According to r2SCAN, Na2NiF6 (P321, trigonal) has a formation energy of -2.40 eV/atom.
According to r2SCAN, BeHfF6 (Cmcm, orthorhombic) has a formation energy of -3.84 eV/atom.
At the r2SCAN level, Ra2GaSi3H (P3m1, trigonal) shows a formation energy of -0.34 eV/atom.
According to PBE, TaPt2Cu (Pmmn, orthorhombic) has a formation energy of -0.59 eV/atom.
According to r2SCAN, Sb2O2Te (Fmm2, orthorhombic) has a formation energy of -0.87 eV/atom.
At the r2SCAN level, LiAl4 (P-3m1, trigonal) shows a formation energy of 0.00 eV/atom.
According to r2SCAN+rVV10, Cs2Na2TiTe4 (P4_2/mcm, tetragonal) has a formation energy of -1.12 eV/atom.
According to r2SCAN+rVV10, RbSbBr4 (Pnna, orthorhombic) has a formation energy of -1.12 eV/atom.